First-principles data

orthorhombic GaNiY (Pnma) (r2SCAN cell and atomic positions, with c > a > b) was studied in LAK, where its ballistic conductance per unit area across the (001) plane equals 0.361 ×10¹⁵ S/m², its ballistic conductance per unit area across the (100) plane equals 0.471 ×10¹⁵ S/m², its ballistic conductance per unit area across the (010) plane equals 0.528 ×10¹⁵ S/m², its ballistic conductance per unit area across the (110) plane equals 0.532 ×10¹⁵ S/m², its ballistic conductance per unit area across the (101) plane equals 0.439 ×10¹⁵ S/m² and its ballistic conductance per unit area across the (011) plane equals 0.493 ×10¹⁵ S/m².

B19 AuCd (Pmma) was studied in TASK (remark: not checked against measurements), where its ballistic conductance per unit area across the (001) plane equals 0.781 ×10¹⁵ S/m², its ballistic conductance per unit area across the (100) plane equals 0.818 ×10¹⁵ S/m², its ballistic conductance per unit area across the (010) plane equals 0.808 ×10¹⁵ S/m², its ballistic conductance per unit area across the (110) plane equals 0.810 ×10¹⁵ S/m², its ballistic conductance per unit area across the (101) plane equals 0.813 ×10¹⁵ S/m² and its ballistic conductance per unit area across the (011) plane equals 0.793 ×10¹⁵ S/m².

cubic In₂LiRh (Fm3̄m) (cell and coordinates from the r²SCAN meta-GGA) was studied in HSE06, where its ballistic conductance per unit area across the (001) plane equals 0.803 ×10¹⁵ S/m², its ballistic conductance per unit area across the (110) plane equals 0.773 ×10¹⁵ S/m² and its ballistic conductance per unit area across the (111) plane equals 0.807 ×10¹⁵ S/m².

orthorhombic LaLiSn₂ (Cmcm) (at the r2SCAN equilibrium geometry, lattice constants ordered c < a < b) was studied in r²SCAN, where its ballistic conductance per unit area across the (001) plane equals 0.277 ×10¹⁵ S/m², its ballistic conductance per unit area across the (100) plane equals 0.283 ×10¹⁵ S/m², its ballistic conductance per unit area across the (010) plane equals 0.120 ×10¹⁵ S/m², its ballistic conductance per unit area across the (110) plane equals 0.278 ×10¹⁵ S/m², its ballistic conductance per unit area across the (101) plane equals 0.259 ×10¹⁵ S/m² and its ballistic conductance per unit area across the (011) plane equals 0.273 ×10¹⁵ S/m².

Within PBEsol, L21 InPt₂Sc (cell and coordinates from the r²SCAN meta-GGA) (remark: the lattice has imaginary phonons at 295 K in one or more functionals) is found to have a ballistic conductance per unit area across the (001) plane of 0.713 ×10¹⁵ S/m², a ballistic conductance per unit area across the (110) plane of 0.784 ×10¹⁵ S/m² and a ballistic conductance per unit area across the (111) plane of 0.829 ×10¹⁵ S/m².

orthorhombic Hg₂Sr (Imma) (r2SCAN-relaxed structure, a < b < c) was studied in LAK, where its ballistic conductance per unit area across the (001) plane equals 0.383 ×10¹⁵ S/m², its ballistic conductance per unit area across the (100) plane equals 0.384 ×10¹⁵ S/m², its ballistic conductance per unit area across the (010) plane equals 0.371 ×10¹⁵ S/m², its ballistic conductance per unit area across the (110) plane equals 0.416 ×10¹⁵ S/m², its ballistic conductance per unit area across the (101) plane equals 0.394 ×10¹⁵ S/m² and its ballistic conductance per unit area across the (011) plane equals 0.418 ×10¹⁵ S/m².

Within r²SCAN, hexagonal Li₂Pt (P6/mmm) (cell and coordinates from the r²SCAN meta-GGA) (remark: the lattice has imaginary phonons at 295 K in one or more functionals) is found to have a ballistic conductance per unit area across the (0001) plane of 0.873 ×10¹⁵ S/m², a ballistic conductance per unit area across the (101̄0) plane of 0.326 ×10¹⁵ S/m², a ballistic conductance per unit area across the (112̄0) plane of 0.317 ×10¹⁵ S/m² and a ballistic conductance per unit area across the (101̄1) plane of 0.726 ×10¹⁵ S/m².

Within HSE06, Zr5Sn3S (P63/mcm) (r2SCAN structure) is found to have a ballistic conductance per unit area across the (0001) plane of 0.322 ×10¹⁵ S/m², a ballistic conductance per unit area across the (101̄0) plane of 0.183 ×10¹⁵ S/m², a ballistic conductance per unit area across the (112̄0) plane of 0.189 ×10¹⁵ S/m² and a ballistic conductance per unit area across the (101̄1) plane of 0.286 ×10¹⁵ S/m².

Td-tungsten(IV) telluride (r2SCAN-relaxed structure, a < b < c) was studied in r²SCAN (remark: without dispersion, so weakly bound layers or chains may lie too far apart; its Fermi surface is small, so slight doping could change this greatly), where its ballistic conductance per unit area across the (001) plane equals 0.0148 ×10¹⁵ S/m², its ballistic conductance per unit area across the (100) plane equals 0.0389 ×10¹⁵ S/m², its ballistic conductance per unit area across the (010) plane equals 0.0439 ×10¹⁵ S/m², its ballistic conductance per unit area across the (110) plane equals 0.0398 ×10¹⁵ S/m², its ballistic conductance per unit area across the (101) plane equals 0.0381 ×10¹⁵ S/m² and its ballistic conductance per unit area across the (011) plane equals 0.0410 ×10¹⁵ S/m².

Within PBEsol, orthorhombic B₄Rh₈Zn₅ (Cmmm) (at the r2SCAN equilibrium geometry, lattice constants ordered c < a < b) is found to have a ballistic conductance per unit area across the (001) plane of 0.532 ×10¹⁵ S/m², a ballistic conductance per unit area across the (100) plane of 0.371 ×10¹⁵ S/m², a ballistic conductance per unit area across the (010) plane of 0.268 ×10¹⁵ S/m², a ballistic conductance per unit area across the (110) plane of 0.353 ×10¹⁵ S/m², a ballistic conductance per unit area across the (101) plane of 0.513 ×10¹⁵ S/m² and a ballistic conductance per unit area across the (011) plane of 0.526 ×10¹⁵ S/m².

Within HSE06, B2 ruthenium monoaluminide (Pm3̄m) (cell and coordinates from the r²SCAN meta-GGA) is found to have a ballistic conductance per unit area across the (001) plane of 1.22 ×10¹⁵ S/m², a ballistic conductance per unit area across the (110) plane of 1.31 ×10¹⁵ S/m² and a ballistic conductance per unit area across the (111) plane of 1.34 ×10¹⁵ S/m².

TiRuSi (Ima2) (r2SCAN structure, axes c < a < b) was studied in r²SCAN, where its ballistic conductance per unit area across the (111) plane equals 0.236 ×10¹⁵ S/m².

Within r²SCAN, orthorhombic RuSiTa (Ima2) (at the r2SCAN equilibrium geometry, lattice constants ordered c < a < b) is found to have a ballistic conductance per unit area across the (001) plane of 0.168 ×10¹⁵ S/m², a ballistic conductance per unit area across the (100) plane of 0.452 ×10¹⁵ S/m², a ballistic conductance per unit area across the (010) plane of 0.188 ×10¹⁵ S/m², a ballistic conductance per unit area across the (110) plane of 0.397 ×10¹⁵ S/m², a ballistic conductance per unit area across the (101) plane of 0.327 ×10¹⁵ S/m² and a ballistic conductance per unit area across the (011) plane of 0.182 ×10¹⁵ S/m².

Within LAK, Lu3Cu4Si4 (Immm) (r2SCAN structure, axes a < b < c) is found to have a ballistic conductance per unit area across the (001) plane of 0.194 ×10¹⁵ S/m², a ballistic conductance per unit area across the (100) plane of 0.325 ×10¹⁵ S/m², a ballistic conductance per unit area across the (010) plane of 0.241 ×10¹⁵ S/m², a ballistic conductance per unit area across the (110) plane of 0.321 ×10¹⁵ S/m², a ballistic conductance per unit area across the (101) plane of 0.317 ×10¹⁵ S/m² and a ballistic conductance per unit area across the (011) plane of 0.243 ×10¹⁵ S/m².

orthorhombic AlPd₂Sr₂ (Fdd2) (at the r2SCAN equilibrium geometry, lattice constants ordered c < a < b) was studied in r²SCAN, where its ballistic conductance per unit area across the (111) plane equals 0.224 ×10¹⁵ S/m².

La3Te4 (I-43d) (r2SCAN structure) was studied in HSE06 (remark: without dispersion, so weakly bound layers or chains may lie too far apart), where its ballistic conductance per unit area across the (001) plane equals 0.252 ×10¹⁵ S/m², its ballistic conductance per unit area across the (110) plane equals 0.255 ×10¹⁵ S/m² and its ballistic conductance per unit area across the (111) plane equals 0.265 ×10¹⁵ S/m².

Within PBEsol, PdAl2 (Fm-3m) (r2SCAN structure) is found to have a ballistic conductance per unit area across the (001) plane of 0.965 ×10¹⁵ S/m², a ballistic conductance per unit area across the (110) plane of 0.925 ×10¹⁵ S/m² and a ballistic conductance per unit area across the (111) plane of 0.977 ×10¹⁵ S/m².

Within r²SCAN + SOC, orthorhombic Ge₅Ir₃La₂ (Ibam) (at the r2SCAN equilibrium geometry, lattice constants ordered c < a < b) is found to have a ballistic conductance per unit area across the (001) plane of 0.186 ×10¹⁵ S/m², a ballistic conductance per unit area across the (100) plane of 0.162 ×10¹⁵ S/m², a ballistic conductance per unit area across the (010) plane of 0.170 ×10¹⁵ S/m², a ballistic conductance per unit area across the (110) plane of 0.176 ×10¹⁵ S/m², a ballistic conductance per unit area across the (101) plane of 0.180 ×10¹⁵ S/m² and a ballistic conductance per unit area across the (011) plane of 0.189 ×10¹⁵ S/m².

LaAuAl3 (I4mm) (r2SCAN structure) was studied in r²SCAN, where its ballistic conductance per unit area across the (001) plane equals 0.314 ×10¹⁵ S/m², its ballistic conductance per unit area across the (100) plane equals 0.345 ×10¹⁵ S/m², its ballistic conductance per unit area across the (110) plane equals 0.319 ×10¹⁵ S/m², its ballistic conductance per unit area across the (101) plane equals 0.348 ×10¹⁵ S/m² and its ballistic conductance per unit area across the (111) plane equals 0.325 ×10¹⁵ S/m².

MnP-type molybdenum monoarsenide (r2SCAN cell and atomic positions, with c > a > b) was studied in r²SCAN + SOC, where its ballistic conductance per unit area across the (001) plane equals 0.304 ×10¹⁵ S/m², its ballistic conductance per unit area across the (100) plane equals 0.442 ×10¹⁵ S/m², its ballistic conductance per unit area across the (010) plane equals 0.404 ×10¹⁵ S/m², its ballistic conductance per unit area across the (110) plane equals 0.416 ×10¹⁵ S/m², its ballistic conductance per unit area across the (101) plane equals 0.386 ×10¹⁵ S/m² and its ballistic conductance per unit area across the (011) plane equals 0.390 ×10¹⁵ S/m².

potassium graphite (KC₈) (r2SCAN-relaxed structure, a < b < c) was studied in HSE06, where its ballistic conductance per unit area across the (001) plane equals 0.0687 ×10¹⁵ S/m², its ballistic conductance per unit area across the (100) plane equals 0.466 ×10¹⁵ S/m², its ballistic conductance per unit area across the (010) plane equals 0.447 ×10¹⁵ S/m², its ballistic conductance per unit area across the (110) plane equals 0.446 ×10¹⁵ S/m², its ballistic conductance per unit area across the (101) plane equals 0.455 ×10¹⁵ S/m² and its ballistic conductance per unit area across the (011) plane equals 0.416 ×10¹⁵ S/m².

hexagonal BNi₄Y (P6/mmm) was studied in RPBE (remark: not checked against measurements), where its ballistic conductance per unit area across the (0001) plane equals 0.599 ×10¹⁵ S/m², its ballistic conductance per unit area across the (101̄0) plane equals 0.315 ×10¹⁵ S/m², its ballistic conductance per unit area across the (112̄0) plane equals 0.318 ×10¹⁵ S/m², its ballistic conductance per unit area across the (101̄1) plane equals 0.453 ×10¹⁵ S/m² and its ballistic conductance per area, mean over all planes equals 0.448 ×10¹⁵ S/m².

Within r²SCAN + SOC, orthorhombic HfMoSi (Pnma) (r2SCAN cell and atomic positions, with c > a > b) is found to have a ballistic conductance per unit area across the (111) plane of 0.312 ×10¹⁵ S/m².

Within r²SCAN, HfAs2 (Pnma) (r2SCAN structure, axes b < a < c) is found to have a ballistic conductance per unit area across the (001) plane of 0.0506 ×10¹⁵ S/m², a ballistic conductance per unit area across the (100) plane of 0.0975 ×10¹⁵ S/m², a ballistic conductance per unit area across the (010) plane of 0.0701 ×10¹⁵ S/m², a ballistic conductance per unit area across the (110) plane of 0.0802 ×10¹⁵ S/m², a ballistic conductance per unit area across the (101) plane of 0.0860 ×10¹⁵ S/m² and a ballistic conductance per unit area across the (011) plane of 0.0688 ×10¹⁵ S/m².